r²SCAN with spin–orbit coupling run on AgSnAsTe3 in P21/m, holes (remark: The undoped crystal's own electrons and holes change the coefficient by 10 μV/K or more up to 10¹⁹ per cm³ at 600 K and up to 10²⁰ at 900 K, and the second set's often at heavier doping and lower temperature too. Those values, of which some even have their sign reversed, hang on the gap, and on giving electrons and holes the same relaxation time. r2SCAN usually makes a gap too narrow. HSE06 gives these bands a gap of 0.53 eV) finished: Seebeck coefficient at 900 K (doping 1e+18 per cm³) = -87 μV/K, Seebeck coefficient at 900 K (doping 1e+19 per cm³) = -39 μV/K
r2SCAN meta-GGA run on K3MoO3(PO4) in C2/m, at 300 K finished: heat capacity weighted anharmonic linewidth percent of frequency = 5.1
r²SCAN with HSE06 band edges run on triclinic CaGe2O5, Sb_{Ge}, site 1b at 0 0 0.5, in the growth that favours it most finished: formation energy with Fermi level in mid gap = -0.35 eV
HSE06+D3 run on hcp Dy in P63/mmc (remark: 4f moments left out) finished: spin moment of Dy = 0.37 μB [observed: ordered moment 9.5 μB (for Dy, same in ferromagnetic and helical states, neutron diffraction)]
AM05 run on inverse spinel NiFe2O4 in Imma finished: volume = 9.9 Å³ per atom
r²SCAN+rVV10 run on Ba8SbP4 in C2/m finished: calculated band gap = 0.00 eV
r2SCAN meta-GGA run on Sr3Au4Al4 in I-43m finished: quadrupole coupling size (Au) = 282 MHz, highest NQR line (Au) = 141 MHz
r2SCAN meta-GGA run on La2Co2SiC in Immm finished: Curie Weiss temperature = 15 K
r²SCAN shifted to the HSE06 gap run on AgCd(SO4)2 in C2/m finished: direct absorption at 589 nm = 20 per μm
r²SCAN with HSE06 band edges run on ordered Sr0.75Ca0.25HfO3 in Pm, V_{Hf}, site 2c at 0.49 0.25 0.97 finished: unpaired electrons (charge +2) = 0.00, unpaired electrons (charge +1) = 1
r2SCAN meta-GGA run on Sr2CuAu4Ge3 in P-4m2 finished: field gradient's asymmetry (Sr) = 0.10
r2SCAN meta-GGA run on Ca2N2S in C2/c finished: rms displacement at 298 K (S, a) = 0.089 Å, rms displacement at 298 K (S, b) = 0.088 Å, rms displacement at 298 K (S, c) = 0.090 Å